DFT results

Crystal; Symmetry; System; Functional; Remark; Energy of formation [eV]
FeCo3Ni3; P63/m; neutral Ni antisite on the Co site (Ni_Co), 28-atom simulation cell, with respect to the elemental phases; DFT-PBEsol; -; 0.07
SiGe; P-1; neutral Ge vacancy (next to 2 Ge and 2 Si), 32-atom cell, Si-rich; DFT-PBEsol; -; 3.04
In6Ga2Te3Se5; P3m1; neutral In vacancy (site 4 of 6), 48-atom cell, from the pure elements; HSE06+D3(BJ); doubtful: it includes the strain energy of another functional's geometry; 2.59
LaAg8Zn4; C2/m; neutral Ag antisite on the Zn site (Ag_Zn), 26-atom simulation cell, with respect to the elemental phases; DFT-r2SCAN; -; 0.27
Au2Zn3Sn2; P63/mmc; neutral O interstitial defect (O_i), 42-atom simulation cell, with respect to the elemental phases; DFT-HSE06; doubtful: it includes the strain energy of another functional's geometry; -1.15
Zr4N3; R3m; neutral vacancy on the N sublattice (V_N) (site 1 of 3), in the zirconium-rich limit, using a cell of 28 atoms; DFT (LDA); doubtful: it includes the strain energy of another functional's geometry; 0.21
Y6ScGaN8; R-3m; neutral Y self-interstitial (Y_i), 48-atom simulation cell, with respect to the elemental phases; r2SCAN+rVV10; -; 6.48
Pb3Zr2TiO9; Amm2; neutral Zr vacancy, 30-atom cell, from the pure elements; DFT-r2SCAN; -; 14.16
CdZn3S3Se; P3m1; neutral vacancy on the S sublattice (V_S) (next to 3 Cd and 1 Zn), 32-atom simulation cell, with respect to the elemental phases; DFT-PBEsol; -; 2.21
Hf3ZrRu4; Pmmm; neutral vacancy on the Hf sublattice (V_Hf) (site 2 of 2), 32-atom simulation cell, with respect to the elemental phases; DFT-r2SCAN; -; 4.16
Mn4CuAl5; P4/mmm; neutral vacancy on the Mn sublattice (V_Mn) (site 2 of 2), 40-atom simulation cell, with respect to the elemental phases; r2SCAN+rVV10; doubtful: it includes the strain energy of another functional's geometry; 1.41
ZrNbSe2Te2; P2/m; neutral vacancy on the Te sublattice (V_Te), 24-atom simulation cell, with respect to the elemental phases; rVV10; -; 2.02
W2TiMoSe8; Pmm2; neutral vacancy on the Se sublattice (V_Se) (next to 2 Ti and 1 W), 24-atom simulation cell, with respect to the elemental phases; PET-OMAD-S (machine-learned potential); doubtful: it includes the strain energy of another functional's geometry; 2.45
RbKCa₂Sb₂ (rubidium potassium calcium antimonide); P4mm, no. 99; neutral Rb antisite on the K site, 24-atom cell, from the pure elements; MACE-MPA-0 (machine-learned potential); -; -0.02
SnGe3; C2; neutral Ge vacancy (site 5 of 5), 36-atom cell, Sn-rich; SCAN; doubtful: it includes the strain energy of another functional's geometry; 2.08
ScNiSi3; Cmmm; neutral vacancy on the Si sublattice (V_Si) (site 3 of 3), 50-atom simulation cell, with respect to the elemental phases; DFT-r2SCAN; -; 2.32